Calculated properties

Within DFT (r2SCAN), MoZn7Ge8As12P4 in P1 is found to have a formation enthalpy of -0.17 eV per atom.